1. Y6Al2O (Fm-3m): r2SCAN magnetic moment per atom 0.0 Bohr magnetons per atom
2. InGaAs2 (Pna2_1): r2SCAN magnetic moment per atom 0.0 Bohr magnetons per atom
3. SrBiCuS3 (Cmcm): r2SCAN magnetic moment per atom 0.0 Bohr magnetons per atom
4. cubic cupric ferrite (Fd-3m): r2SCAN (remark: the magnetic order is undecided) magnetic moment per atom 0.1 Bohr magnetons per atom; vs measured: saturation moment per atom = 0.186 μB (spinel, 0 K)
5. BaSrAl2Ge2N6 (Pmc2_1): HSE06 magnetic moment per atom 0.0 Bohr magnetons per atom
6. Na4Ga3Ge3O12(BH4) sodalite: r2SCAN magnetic moment per atom 0.0 Bohr magnetons per atom
7. MnGeO4 (Cmmm): r2SCAN+U magnetic moment per atom 0.0 Bohr magnetons per atom
8. Ni5O6 (C2/m): HSE06 magnetic moment per atom 0.0 Bohr magnetons per atom
9. TiNb2Si6 (C222): r2SCAN magnetic moment per atom 0.0 Bohr magnetons per atom
10. CaY7Ag2GeSi6As3 (R3m): r2SCAN magnetic moment per atom 0.0 Bohr magnetons per atom
11. FeNi24Ga7 (Pm-3m): r2SCAN magnetic moment per atom 0.4 Bohr magnetons per atom
12. BeSi2As2 (I-4m2): r2SCAN magnetic moment per atom 0.0 Bohr magnetons per atom
13. La17ScRuZn17Si18 (Cm): r2SCAN (remark: the magnetic order is undecided) magnetic moment per atom 0.0 Bohr magnetons per atom
14. VP2O6 (C2/c): r2SCAN magnetic moment per atom 0.0 Bohr magnetons per atom
15. Sr16Hf15TeO48 (P1): r2SCAN0 magnetic moment per atom 0.0 Bohr magnetons per atom
16. PdSeS (P2_12_12_1): r2SCAN+rVV10 magnetic moment per atom 0.0 Bohr magnetons per atom
17. Cs2HgSe2 (Pbam): r2SCAN+rVV10 magnetic moment per atom 0.0 Bohr magnetons per atom
18. CsNb3O6 (P-62m): r2SCAN+rVV10 magnetic moment per atom 0.0 Bohr magnetons per atom
19. Ni2Sn5 (P-3m1): r2SCAN magnetic moment per atom 0.0 Bohr magnetons per atom
20. magnesium hafnate (P6_3/mmc): r2SCAN magnetic moment per atom 0.0 Bohr magnetons per atom
21. Na2BN (Imm2): r2SCAN magnetic moment per atom 0.0 Bohr magnetons per atom
22. YbNiH3 (Pm-3m): r2SCAN magnetic moment per atom 0.0 Bohr magnetons per atom
23. Cs10Mg7Zn3As10 (C222): r2SCAN+rVV10 magnetic moment per atom 0.0 Bohr magnetons per atom
24. Ba2PbTiO6 (Pm): r2SCAN magnetic moment per atom 0.0 Bohr magnetons per atom